DFT results

formula, system, functional, remark, work function of the unfunctionalized surface [eV]
bare Ir(111), "ordered monolayer of the thiol C12H10S (R-SH → RS* + ½ H2, R = biphenyl-4-yl), 4.49 molecules per nm², 2 per cell", BEEF-vdW on rev-vdW-DF2 geometries, not checked against measurements, 5.72
unmodified aluminum (111), "ordered monolayer of the thiol C4H10S (R-SH → RS* + ½ H2, R = butyl), 3.63 × 10¹⁴ molecules/cm², 1 per cell", r2SCAN+rVV10 on rev-vdW-DF2 geometries, not checked against measurements, 4.17
uncoated RuAl(110) substrate, "ordered monolayer of the amine C12H27N (R-NH2 → RNH2*, R = dodecyl), 3.99 × 10¹⁴ molecules/cm², 1 per cell", optB88-vdW on rev-vdW-DF2 geometries, not checked against measurements; r2SCAN+rVV10's magnetism here may be an artefact; noisy by about 0.05 eV, 4.92
unmodified copper (110), "ordered monolayer of the carboxylic acid C19H38O2 (R-COOH → RCOO* + ½ H2, R = octadecyl), 5.58 × 10¹⁴ molecules/cm², 1 per cell", rev-vdW-DF2, not checked against measurements, 4.72
uncoated NiAl(110) substrate, "ordered monolayer of the thiol C6H5F9S (R-SH → RS* + ½ H2, R = 1H,1H,2H,2H-perfluorohexyl), 2.89 × 10¹⁴ molecules/cm², 1 per cell", optB88-vdW on rev-vdW-DF2 geometries, not checked against measurements; noisy by about 0.05 eV, 4.89
unmodified gold (111), "ordered monolayer of the amine C10H6F17N (R-NH2 → RNH2*, R = 1H,1H,2H,2H-perfluorodecyl), 2.75 × 10¹⁴ molecules/cm², 1 per cell", optB88-vdW on rev-vdW-DF2 geometries, not checked against measurements; noisy by about 0.05 eV; without the herringbone reconstruction, 5.49
unmodified palladium (111), "ordered monolayer of the phosphonic acid C6H7O3P (R-PO(OH)2 → RPO3H* + ½ H2, R = phenyl), 5.09 × 10¹⁴ molecules/cm², 2 per cell", rev-vdW-DF2, not checked against measurements; r2SCAN+rVV10's magnetism here may be an artefact, 5.57
unmodified tantalum (110), "ordered monolayer of the phosphonic acid C8H19O3P (R-PO(OH)2 → RPO3* + H2, R = octyl), 5.21 × 10¹⁴ molecules/cm², 2 per cell", optB88-vdW on rev-vdW-DF2 geometries, not checked against measurements; noisy by about 0.05 eV, 4.99